Simulation summary

| Crystal | System | Method | Remark | Segregation energy from the film's middle (negative if favorable) [eV per N] |
|---|---|---|---|---|
| substrate-free Hf0.5Zr0.5O2 film with a thickness of 6 cation layers, cut parallel to the (001) plane of the polar Pca21 crystal | polar axis c, Hf and Zr in alternate planes, 1×2 cell, with 2 × (OH⁻ added on the positive face and H⁺ added on the negative face), doped with 1 N for O and 1 F for O per 53 Å² cell, dopants in the outermost cation layer at the polarization's negative face | PBEsol on r2SCAN+rVV10 geometries | the same calculation in r2SCAN+rVV10 missed its lab check | -1.603 |